First-principles data

Calculations on an erbium dopant on a zinc site in cubic Zn4SeS3 (space group P-43m) (chemically ordered alloy) with r2SCAN yield a nearest-neighbour Er–S distance, charge state -1 of 2.56 angstrom and a Δr(Er) from the lattice site, q = -1 of 0.24 angstrom.